Computed values

PbBeSiO4 [Cm] by DFT (r2SCAN) -> EFG V_zz (Si) 0.90 ×10²¹ V/m², EFG asymmetry parameter η at the Si site 0.54
CsAgMoCl6 [P312] by r2SCAN+U+rVV10 -> EFG V_zz (Mo) 13.9 ×10²¹ V/m², EFG asymmetry parameter η at the Mo site 0.00, Mo quadrupolar coupling constant C_Q (absolute value) 7.40 MHz, highest pure quadrupole resonance frequency of molybdenum 2.22 MHz, EFG V_zz (Cl) 10.9 ×10²¹ V/m², EFG asymmetry parameter η at the Cl site 0.67
CaC2O2N2 [R3c] by DFT (r2SCAN) -> EFG V_zz (Ca) -3.43 ×10²¹ V/m², EFG asymmetry parameter η at the Ca site 0.19, Ca quadrupolar coupling constant C_Q (absolute value) 3.38 MHz, highest pure quadrupole resonance frequency of calcium 0.722 MHz
Mn2Fe4GeSi [P-4m2] by DFT (r2SCAN) -> EFG V_zz (Mn) 2.60 ×10²¹ V/m², EFG asymmetry parameter η at the Mn site 0.22, Mn quadrupolar coupling constant C_Q (absolute value) 20.8 MHz, highest pure quadrupole resonance frequency of manganese 6.17 MHz, EFG V_zz (Ge) 0.29 ×10²¹ V/m², EFG asymmetry parameter η at the Ge site 0.00
(C6H10N2)Br2 [P-1] by r2SCAN+rVV10 -> EFG V_zz (N) 2.29 ×10²¹ V/m², EFG asymmetry parameter η at the N site 0.07, N quadrupolar coupling constant C_Q (absolute value) 1.13 MHz, highest pure quadrupole resonance frequency of nitrogen 0.867 MHz, EFG V_zz (Br) -5.41 ×10²¹ V/m², EFG asymmetry parameter η at the Br site 0.96
Ti2Mn2Co2GeSi [P-4m2] by DFT (r2SCAN) -> EFG V_zz (Mn) -0.138 ×10²¹ V/m², EFG asymmetry parameter η at the Mn site 0.46, Mn quadrupolar coupling constant C_Q (absolute value) 1.10 MHz, highest pure quadrupole resonance frequency of manganese 0.318 MHz, EFG V_zz (Co) -0.32 ×10²¹ V/m², EFG asymmetry parameter η at the Co site 0.72
CaSn2N2 [R-3m] by r2SCAN+rVV10 -> EFG V_zz (Ca) -1.08 ×10²¹ V/m², EFG asymmetry parameter η at the Ca site 0.00, Ca quadrupolar coupling constant C_Q (absolute value) 1.06 MHz, highest pure quadrupole resonance frequency of calcium 0.228 MHz, EFG V_zz (Sn) -19.9 ×10²¹ V/m², EFG asymmetry parameter η at the Sn site 0.00
Zr4CP2N [P-3m1] by DFT (r2SCAN) -> EFG V_zz (C) 0.31 ×10²¹ V/m², EFG asymmetry parameter η at the C site 0.00, EFG V_zz (P) -0.59 ×10²¹ V/m², EFG asymmetry parameter η at the P site 0.00, EFG V_zz (N) -0.08 ×10²¹ V/m², EFG asymmetry parameter η at the N site 0.00
Pd5Ag4Zn [P4/mmm] by DFT (r2SCAN) -> EFG V_zz (Zn) -1.00 ×10²¹ V/m², EFG asymmetry parameter η at the Zn site 0.00, Zn quadrupolar coupling constant C_Q (absolute value) 2.94 MHz, highest pure quadrupole resonance frequency of zinc 0.883 MHz
Fr2VSe2S [C2/m] by r2SCAN+rVV10 -> EFG V_zz (V) 6.74 ×10²¹ V/m², EFG asymmetry parameter η at the V site 0.45, V quadrupolar coupling constant C_Q (absolute value) 8.48 MHz, highest pure quadrupole resonance frequency of vanadium 1.78 MHz, EFG V_zz (S) -1.81 ×10²¹ V/m², EFG asymmetry parameter η at the S site 0.20
La2Ni3Si6 [Cmmm] by DFT (r2SCAN) -> EFG V_zz (La) 6.55 ×10²¹ V/m², EFG asymmetry parameter η at the La site 0.59, La quadrupolar coupling constant C_Q (absolute value) 32.6 MHz, highest pure quadrupole resonance frequency of lanthanum 6.74 MHz
PtSnTe [Pca2_1] by DFT (r2SCAN) -> EFG V_zz (Sn) 19.5 ×10²¹ V/m², EFG asymmetry parameter η at the Sn site 0.14, EFG V_zz (Te) -10.9 ×10²¹ V/m², EFG asymmetry parameter η at the Te site 0.11
EuSc2Te4 [P2/m] by r2SCAN+rVV10 -> EFG V_zz (Eu) -4.26 ×10²¹ V/m², EFG asymmetry parameter η at the Eu site 0.48, Eu quadrupolar coupling constant C_Q (absolute value) 93.1 MHz, highest pure quadrupole resonance frequency of europium 26.8 MHz
K6MgTe4 [P6_3mc] by r2SCAN+rVV10 -> EFG V_zz (Mg) 0.09 ×10²¹ V/m², EFG asymmetry parameter η at the Mg site 0.00, Mg quadrupolar coupling constant C_Q (absolute value) 0.433 MHz, highest pure quadrupole resonance frequency of magnesium 0.130 MHz
HfNF [P21/c] by DFT (r2SCAN) -> EFG V_zz (Hf) 28.1 ×10²¹ V/m², EFG asymmetry parameter η at the Hf site 0.56, Hf quadrupolar coupling constant C_Q (absolute value) 2286 MHz, highest pure quadrupole resonance frequency of hafnium 474 MHz, EFG V_zz (N) 0.52 ×10²¹ V/m², EFG asymmetry parameter η at the N site 0.86
GaPoBr [Pnnm] by r2SCAN+rVV10 -> EFG V_zz (Br) 35.0 ×10²¹ V/m², EFG asymmetry parameter η at the Br site 0.02, Br quadrupolar coupling constant C_Q (absolute value) 261 MHz, highest pure quadrupole resonance frequency of bromine 131 MHz